| Compound | Space group | System | Theory | Remark | Result |
|---|---|---|---|---|---|
| CoCuIn2 | No. 191 | Cd-for-In substitution (next to 6 Cu), 1 out of 18 | DFT-PBEsol | doubtful | cell spin magnetic moment 9.08 Bohr magnetons |
| CdS | R3m | P substituting for S (site 3 of 3), 1 in 12 | DFT-r2SCAN | doubtful: the moment doesn't fit the electron count, so bands are partly filled on this k-mesh | cell spin magnetic moment 0.828 Bohr magnetons; maximum atom-resolved spin moment 0.310 Bohr magnetons |
| zircon-type LuVO4 | - | Fe-for-vanadium substitution, 1 out of 6 | DFT-PBEsol | - | cell spin magnetic moment 3 Bohr magnetons; maximum atom-resolved spin moment 2.001 Bohr magnetons |
| HCoOCl | No. 186 | Fe-for-Co substitution, 25% Fe doping | M05-2X | - | cell spin magnetic moment 13 Bohr magnetons; maximum atom-resolved spin moment 3.759 Bohr magnetons |
| SrNiTeO6 | P312 | neutral O vacancy, 27-atom cell | PBEsol+SOC | - | cell spin magnetic moment 1.997 Bohr magnetons; maximum atom-resolved spin moment 0.711 Bohr magnetons; max. abs. orbital moment on a single atom 0.069 Bohr magnetons |
| SrH2O2 | No. 62 | K-for-Sr substitution, 1 out of 8 | DFT (LDA) | - | cell spin magnetic moment 0.915 Bohr magnetons; maximum atom-resolved spin moment 0.156 Bohr magnetons |
| ordered Ge0.8Si0.2 | No. 141 | neutral Si vacancy, 50 atoms per supercell | DFT-HSE06 | doubtful | cell spin magnetic moment 2 Bohr magnetons |
| GeCu2O4 | Fddd | Ta substituting for Ge, 1 in 4 | LAK | not the ground state | cell spin magnetic moment 7 Bohr magnetons; maximum atom-resolved spin moment 0.626 Bohr magnetons |
| Cs4TeHI | No. 107 | neutral Cs vacancy (next to 2 H), 35 atoms per supercell | DFT (LDA) | doubtful | cell spin magnetic moment 0.000 Bohr magnetons; maximum atom-resolved spin moment 0.000 Bohr magnetons |
| BaCu2O2 | No. 141 | Cd-for-Cu substitution, 1 out of 12 | LDA+U | doubtful: the moment doesn't fit the electron count, so bands are partly filled on this k-mesh | cell spin magnetic moment 0.836 Bohr magnetons; maximum atom-resolved spin moment 0.183 Bohr magnetons |
| K2TiO3 | No. 63 | Sr-for-K substitution, 1 out of 12 | r2SCAN+D3(BJ)-ATM | - | cell spin magnetic moment 1 Bohr magnetons; maximum atom-resolved spin moment 0.470 Bohr magnetons |
| Al5NP4 | I-4 | neutral P vacancy, 30-atom cell | GAM | - | cell spin magnetic moment 1 Bohr magnetons; maximum atom-resolved spin moment 0.064 Bohr magnetons |
| MgC2 | P42/mnm | Re substituting for Mg, 1 in 16 | PBEsol+SOC | - | cell spin magnetic moment 0.980 Bohr magnetons; maximum atom-resolved spin moment 0.667 Bohr magnetons; max. abs. orbital moment on a single atom 0.160 Bohr magnetons |
| NaCuMnSe2 | No. 8 | Ag-for-Cu substitution, 1 out of 6 | DFT-PBEsol | doubtful: it relaxed to a cell whose proportions differ from the given one's by over 8% | cell spin magnetic moment 0.000 Bohr magnetons; maximum atom-resolved spin moment 3.965 Bohr magnetons |
| Ba3MoO6 | No. 148 | Nb-for-Mo substitution (site 2 of 2), 1 out of 4 | DFT-PBEsol | - | cell spin magnetic moment 1 Bohr magnetons; maximum atom-resolved spin moment 0.093 Bohr magnetons |
| ZnTiF6 | Fm-3m | neutral F vacancy, 32-atom cell | DFT-r2SCAN | - | cell spin magnetic moment 1 Bohr magnetons; maximum atom-resolved spin moment 0.457 Bohr magnetons |
| NaCrSe2 | No. 164 | Co-for-Cr substitution, 1 out of 9 | r2SCAN+rVV10 | - | cell spin magnetic moment 24 Bohr magnetons; maximum atom-resolved spin moment 3.058 Bohr magnetons |
| Sn3Ge2SiN8 | R3m | C substituting for N (site 1 of 4), 1 in 32 | DFT-PBEsol | - | cell spin magnetic moment 1 Bohr magnetons; maximum atom-resolved spin moment 0.255 Bohr magnetons |
| AgCu2PS4 | No. 31 | Fe-for-Cu substitution, 1 out of 8 | DFT-r2SCAN | - | cell spin magnetic moment 3 Bohr magnetons; maximum atom-resolved spin moment 2.753 Bohr magnetons |
| BaCoP2O7 | No. 2 | Sb-for-P substitution (site 2 of 2), 1 out of 8 | r2SCAN+rVV10 | - | cell spin magnetic moment 12 Bohr magnetons; maximum atom-resolved spin moment 2.639 Bohr magnetons |
| CdZnGeO4 | Cm | neutral Cd vacancy (5-fold site), 28-atom cell | AM05 | - | cell spin magnetic moment 1.997 Bohr magnetons; maximum atom-resolved spin moment 0.357 Bohr magnetons |
| BaHf2O5 | No. 12 | As-for-O substitution (site 3 of 8), 1 out of 30 | DFT-r2SCAN | - | cell spin magnetic moment 1 Bohr magnetons; maximum atom-resolved spin moment 0.411 Bohr magnetons |
| Lu2Ge2O7 | C2/m | Cl substituting for O (site 3 of 3), 1 in 21 | mTASK | - | cell spin magnetic moment 1 Bohr magnetons; maximum atom-resolved spin moment 0.390 Bohr magnetons |
| ordered chalcopyrite ZnSnP2 | - | vanadium-for-Sn substitution, 1 out of 8 | DFT-r2SCAN | - | cell spin magnetic moment 1 Bohr magnetons; maximum atom-resolved spin moment 1.140 Bohr magnetons |
| RbK2H2F | No. 139 | neutral F vacancy, 30 atoms per supercell | DFT-PBEsol | - | cell spin magnetic moment 1.002 Bohr magnetons; maximum atom-resolved spin moment 0.019 Bohr magnetons |
| BeY3CrS7 | P63 | P substituting for S (site 2 of 3), 1 in 14 | DFT-r2SCAN | not the ground state | cell spin magnetic moment 5 Bohr magnetons; maximum atom-resolved spin moment 2.765 Bohr magnetons |
| MgZnO2 | Pmc21 | P substituting for O (next to 3 Mg and 1 Zn), 1 in 16 | DFT (LDA) | - | cell spin magnetic moment 1 Bohr magnetons; maximum atom-resolved spin moment 0.595 Bohr magnetons |
| In2Ge2O7 | Fd-3m | Re substituting for Ge, 1 in 8 | r2SCAN+D3(BJ)-ATM | - | cell spin magnetic moment 2.999 Bohr magnetons |
| Cd4GeSe6 | Cc | Sb substituting for Se (site 1 of 6), 1 in 24 | DFT (LDA) | doubtful | cell spin magnetic moment 0.273 Bohr magnetons; maximum atom-resolved spin moment 0.054 Bohr magnetons |
| GaVO4 | Cmcm | Sn substituting for Ga, 1 in 6 | BEEF-vdW | - | cell spin magnetic moment 0.996 Bohr magnetons; maximum atom-resolved spin moment 0.221 Bohr magnetons |
| Ba4Hf3S10 | I4/mmm | Bi substituting for Hf (site 2 of 2), 1 in 6 | TASK | - | cell spin magnetic moment 0.928 Bohr magnetons; maximum atom-resolved spin moment 0.063 Bohr magnetons |
| BiSeO | No. 139 | P-for-Se substitution, 1 out of 10 | vdW-DF-cx | doubtful: the moment doesn't fit the electron count, so bands are partly filled on this k-mesh | cell spin magnetic moment 0.809 Bohr magnetons; maximum atom-resolved spin moment 0.196 Bohr magnetons |